Simulation summary

When the 119Sn Mössbauer spectrum of NaScSn2Cl8 (P2/m) is calculated with r2SCAN+rVV10, the isomer shift (IS) at the Sn site relative to CaSnO$_{3}$ or SnO$_{2}$ is 4.24 mm/s, the tin quadrupole splitting Δ is 0.40 mm/s, the principal EFG component V$_{zz}$ at the Sn site is -4.73 ×10²¹ V/m² and the quadrupole asymmetry parameter for tin is 0.43.